Simulation summary

r2SCAN on r2SCAN+rVV10 geometries run on OH-terminated m-ZrO2(-111) (4.5 bridging OH nm⁻²), surface Zr atom (bonded to 7 O; 1.6 Å below the adsorbate-free surface's top heavy atom) beside intact adsorbed acetone, adsorbed at a surface density of 0.75 × 10¹⁴ per cm² (remark: a bond of the surface opens) finished: Bader charge of Zr (ground state) = 2.65 e, Bader charge of Zr (with the core hole, counting its charge) = 2.71 e